Simulation summary

## C<sub>18</sub>H<sub>12</sub>N<sub>2</sub>O<sub>4</sub> (P-1, no. 2)
r2SCAN + spin-orbit coupling results
valence-band spin-splitting energy: 0.00 meV
k-linear spin-splitting coefficient of the valence band: 0.00 eV Å
SOC-induced conduction-band spin splitting: 0.00 meV
conduction-band spin-splitting coefficient α: 0.00 eV Å

## LiBeP (P4/nmm, no. 129)
r2SCAN + spin-orbit coupling results
valence-band spin-splitting energy: 0.00 meV
k-linear spin-splitting coefficient of the valence band: 0.00 eV Å
SOC-induced conduction-band spin splitting: 0.00 meV
conduction-band spin-splitting coefficient α: 0.00 eV Å